| Crystal | Space group | Functional | Average unscreened plasma frequency [eV] |
|---|---|---|---|
| Li₆Au₃In | P2₁/m | r²SCAN, from the Fermi surface | 3.64 |
| Sc₃Ni₂Zn₉ | Immm | r²SCAN, from the Fermi surface | 4.09 |
| CuZr2S4 | Fd-3m | r²SCAN, from the Fermi surface | 3.24 |
| KBa₂Bi₂O₇ | I4mm | r²SCAN+rVV10, from the Fermi surface | 2.60 |